{"formula": "RuSi", "sg": "Pm-3m", "case": "Si migration by the vacancy mechanism, self-diffusion, rich limits set by the pure elements or spontaneous vacancies, ignoring other compounds", "xc": "r²SCAN", "remark": "this method missed its lab check; diffusion in real samples may be far faster", "activation energy of diffusion with equilibrium vacancies, Ru-rich [eV]": 1.91, "activation energy of diffusion with equilibrium vacancies, Si-rich [eV]": 2.18}
{"formula": "(OH + H)/AlN(10-10) at full coverage (one OH atop each surface Al, one H atop each surface N)", "case": "band of the bend of OH bonded to Al (mixed with the Al-O stretch of OH bonded to Al; one mode per cell) at the reacting site after the step O-H* + SiMe3(NMe2) → O-SiMe3* + HNMe2, computational cell 0.9 nm² in area", "xc": "r²SCAN+rVV10", "remark": "the product may have lower forms", "harmonic frequency ω [cm⁻¹]": 726}
{"formula": "amorphous HfO2 and amorphous SiO2 between TiN(001) electrodes with 1.7 more O per nm²", "case": "Si atom (bonded to 3 O at 1.61 to 1.66 Å and 1 Si at 2.41 Å; 1.4 Å from the defect's centre; 5.3 Å into the amorphous SiO2 from the electrode's outer plane) at an O vacancy (4.1 Å into the amorphous SiO2 from the electrode's outer plane) in a stack", "xc": "LAK ΔSCF on r²SCAN geometries", "remark": "atoms' shifts narrowly missed their lab check; one small model of the interface; the stack has a lower, rebuilt form; the oxide's binding energies are probably too high", "Si 2p BE (vs. EF, calibrated to one measured line) [eV]": 103.48}
{"formula": "the reactant complex of the gas-phase oxidative addition RuCl2(CO)2 + N2H4 → Ru(NH2)2Cl2(CO)2", "case": "singlet", "xc": "PBE0-D3(BJ)//ωB97X-D3(BJ)", "remark": "not checked against measurements", "enthalpy minus the summed enthalpies of the isolated reactants, all at 298 K [kJ/mol]": -164.8}
{"formula": "amorphous In-Ga-Zn oxide (In:Ga:Zn = 4:2:3)", "case": "O atom (bonded to 3 In; 3.26 Å from the defect) at interstitial H (charge +1; as a hydroxyl; nearest metals In at 2.6 Å, In at 2.7 Å, In at 2.8 Å, In at 2.9 Å and Ga at 3.1 Å)", "xc": "r²SCAN", "remark": "not checked against measurements; a learned potential made the glass; without the cell's charged background, about 0.2 eV higher per unit of positive charge; with the core hole its sign may differ", "initial-state contribution to the O 1s binding energy shift from the average over O atoms in the defect-free film [eV]": 0.34, "initial-state O 1s core-level shift (CLS) from the same atom's binding energy in the pristine structure [eV]": 0.36}
{"formula": "V_O defect in amorphous In-Ga-Zn oxide, In/Ga/Zn = 3/1/1", "case": "sample #7, 168 atoms", "xc": "r²SCAN", "remark": "a learned potential made the glass; not checked against measurements", "average energy across every O site after local relaxation only, relative to the most stable form found, +2 charge state [eV]": 1.59}
{"formula": "gaseous Ru(acac)2(cod)⁺", "case": "doublet, cation of: bis(acetylacetonato)(1,5-cyclooctadiene)ruthenium", "xc": "ωB97X-D3(BJ)", "largest O-Ru-cod angle [degrees]": 135}
{"formula": "amorphous Ga-Zn oxide (Ga:Zn = 2:1)", "case": "O atom (bonded to 1 Ga and 2 Zn at 1.87 to 1.96 Å), defect-free, quenched sample 5", "xc": "LAK on r²SCAN geometries", "remark": "such values missed their lab check; a learned potential made the glass; the sign means little, as η is near 1", "¹⁷O QCC (C_Q) [MHz]": -3.86}
{"formula": "wurtzite GaN", "sg": "P63mc", "case": "Li on Ga's site next to Si on Ga's site, charge 0, spin 1/2, about Cs symmetry", "xc": "PBEsol on HSE06 geometries", "summed spin population Σρ(Ga) [electrons]": 0.00, "summed spin population Σρ(Li) [electrons]": 0.02, "summed spin population Σρ(N) [electrons]": 0.98, "summed spin population Σρ(Si) [electrons]": 0.00}
{"formula": "near-interfacial V_In defect containing 3 added H atoms, a-HfO2 on a-In2O3", "case": "3.0 angstroms inside the In2O3 (amorphous) from interface 1", "xc": "HSE", "remark": "one site in one model", "net spin moment of the cell at charge 0 [μ_B]": 0.00}
{"formula": "a single Ag adatom on Au(111)", "xc": "transition-state theory on PBEsol with r²SCAN+rVV10's prefactor", "remark": "the same calculation in r2SCAN+rVV10 missed its lab check on barriers; only a scale, as the barrier is under 3 kT", "site-to-site jump frequency per path along the easiest direction at 250 °C [s⁻¹]": 1.7e+11, "site-to-site jump frequency per path along the easiest direction at 400 °C [s⁻¹]": 2.8e+11}
{"formula": "4H-silicon carbide", "case": "Ta_i center, 4H polytype, charge +2, spin 1/2, about Cs symmetry, nucleus: Si with 3 C at 1.76 to 1.92 Å and 1 Ta at 2.26 Å, 2.26 Å from the atom with the most spin", "xc": "r²SCAN on HSE06 geometries", "remark": "the isotropic part lacks core polarization", "isotropic HFCC of ²⁹Si [MHz]": 13.5, "²⁹Si anisotropic hyperfine parameter b (with A∥ = a + 2b) [MHz]": 3.56}
{"formula": "Si4O5N2/Si(001)", "case": "N vacancy (charge +1; 0.4 Å into the amorphous Si4O5N2 from the interface; nearest its centre are O at 0.1 Å, Si at 1.6 Å and Si at 1.8 Å) in a stack", "xc": "PBEsol on HSE06 geometries", "remark": "atoms' shifts narrowly missed their lab check; one small model of the interface; atoms move off their sites", "defect-induced O 1s BE shift in the initial-state approximation (one atom, 2.6 Å from the defect center) [eV]": 0.75, "defect-induced O 1s BE shift in the initial-state approximation (one atom, 2.7 Å from the defect center) [eV]": 0.74, "defect-induced N 1s BE shift in the initial-state approximation (one atom, 2.7 Å from the defect center) [eV]": 0.77, "defect-induced Si 2p BE shift in the initial-state approximation (one atom, 3.0 Å from the defect center) [eV]": 0.57, "defect-induced O 1s BE shift in the initial-state approximation (one atom, 3.2 Å from the defect center) [eV]": 0.42, "defect-induced Si 2p BE shift in the initial-state approximation (one atom, 3.4 Å from the defect center) [eV]": 0.46}
{"formula": "TS of H3O⁺-assisted aqueous acid hydrolysis of the Ta–O bond in the TaO(OH)2–OTaO(OH)2 cluster model of Ta2O5", "case": "4 further explicit waters, etchant at 1 mol/L, hydrolysis; at this point: Ta-O breaks", "xc": "B3LYP-D4/C-PCM", "imaginary frequency magnitude [cm⁻¹]": 127}
{"formula": "the reaction CH3CH(CH3)OH* → CH3CH(CH3)O* + H* on Ru(0001) precovered with 1.9 (MeCp) per nm²", "case": "1.59 nm² cell", "xc": "rev-vdW-DF2", "remark": "this method missed its lab check on clean surfaces' barriers; the clean surface's cell may differ in width", "coverage-induced shift of the transition-state energy from its clean-surface value, both relative to the gas phase [eV]": 0.01}
{"formula": "gas-phase dissociative electron attachment e⁻ + BMe2Ph → BMe2 + Ph⁻", "xc": "r²SCAN-D4//ωB97X-D3(BJ)", "remark": "not checked against measurements", "minimum energy thermochemically required for the reaction at 0 K [eV]": 3.74}
{"formula": "rupture of the Si–N linkage of Si(CH3)2(NH2)-NHSiH3 (a molecular model of SiCN) on attack by HF together with HCl in water", "case": "1 M pre-complexed etchant, +3 explicit H2O, associative route", "xc": "LC-ωPBE-D3(BJ)/SMD//B3LYP-D4", "remark": "this method missed its lab check; in ωB97M-V/SMD it lies below a neighboring minimum, so is no barrier from that side", "Gibbs energy ΔG of transition state 2 (transfer of hydrogen) relative to the infinitely separated reactants at 25 °C [kJ/mol]": -41.2}
{"formula": "Ru54Si36O10 in amorphous form", "case": "melt-quench model", "xc": "GGA-PBEsol", "remark": "its elements have begun to separate, so it may depend on the cell's size; a learned potential made the glass", "ρ [g/cm^3]": 8.38}
{"formula": "a-In–Ga–Zn–O with cation ratio In:Ga:Zn = 2:3:1", "case": "O atom (bonded to 3 In; 1.49 Å from the defect) at interstitial H (charge +1; as a hydroxyl; nearest metals Ga at 2.3 Å, In at 2.6 Å, In at 2.7 Å, In at 2.9 Å and In at 2.9 Å)", "xc": "r²SCAN", "remark": "such values missed their lab check; a learned potential made the glass", "¹⁷O QCC (C_Q) [MHz]": -4.42, "quadrupole asymmetry parameter η": 0.53}
{"formula": "bare C54-TiSi2(001)", "case": "recoil ejection of Si from the surface, kick 25° from the outward normal at a random open azimuth to the Si atom, which has 4 Si-Ti and 3 Si-Si bonds to the surface and is outermost, 1.57 nm² cell at 0 K, one trajectory after a recoil of 8.072 eV", "xc": "r²SCAN molecular dynamics", "kinetic energy of the silicon atom's motion normal to the surface at 67.03 fs into the trajectory [eV]": 1.62, "kinetic energy of the silicon atom's motion normal to the surface at 84.95 fs into the trajectory [eV]": 1.02, "kinetic energy of the silicon atom's motion normal to the surface at 104.61 fs into the trajectory [eV]": 0.67, "kinetic energy of the silicon atom's motion normal to the surface at 130.42 fs into the trajectory [eV]": 0.48}
{"formula": "pristine Ta(110)", "case": "ordered monolayer of the phosphonic acid C6H6F9O3P (R-PO(OH)2 → RPO3H* + ½ H2, R = 1H,1H,2H,2H-perfluorohexyl)", "xc": "optB88-vdW on rev-vdW-DF2 geometries", "remark": "not checked against measurements; a small difference, which magnifies errors", "ΔE_rxn per additional molecule for a coverage change from 2.61 to 3.26 nm⁻² (exothermic if negative) [eV]": -3.9, "ΔE_rxn per additional molecule for a coverage change from 3.26 to 3.72 nm⁻² (exothermic if negative) [eV]": -3.8}
{"formula": "cubic diamond (carbon)", "case": "Mo_C center, charge -1, spin 1/2, about D2d symmetry, nucleus: C with 4 C at 1.50 to 1.56 Å, 2.57 Å from the atom with the most spin, mean of 4 alike", "xc": "r²SCAN on HSE06 geometries", "remark": "in a test radical the isotropic part was over 25% off the all-electron value", "¹³C Fermi contact term a [MHz]": 52.8, "dipolar part of the ¹³C hyperfine interaction, (A∥ − A_iso)/2 [MHz]": 2.34}
{"formula": "surface step Ni(CO)4(ads) → Ni(CO)3(ads) + CO(ads) on Ni/Si-terminated NiSi(111) with a preadsorbed CO coverage of 6.9 nm⁻²", "case": "slab area 1.16 × 10⁻¹⁴ cm² per cell", "xc": "RPBE//rev-vdW-DF2", "remark": "the surface itself rearranges; the layer rearranges into a higher form than its reference, and a lower one may exist; the reactant is unbound in this method, so this means little", "activation energy from the adsorbed reactant [eV]": 1.59}
{"formula": "aqueous hydrolysis of the Si-O bond joining Si(CH2CH2CF3)(CH3)2 and OSiH3 in a silylated-oxide or low-k-film cluster model, with water as the only reagent", "case": "pure water, 3 explicit water molecules added, via the associative pathway", "xc": "ωB97M-V/SMD//B3LYP-D4", "remark": "this method missed its lab check", "G(reactant complex) − G(separated reactants) at 25 °C [kJ/mol]": 24.4, "ΔG‡(TS1) vs. separated reactants (Si–O formation, 25 °C) [kJ/mol]": 146.1, "Gibbs free energy change for forming the intermediate adduct from the separated reactants at 25 °C [kJ/mol]": 136.3, "Gibbs free energy ΔG at 25 °C of the second transition state, in which the Si–O bond breaks and H is transferred, referenced to infinitely separated reactants [kJ/mol]": 145.7, "free energy of the product complex with respect to the isolated reactants at 25 °C [kJ/mol]": 31.0}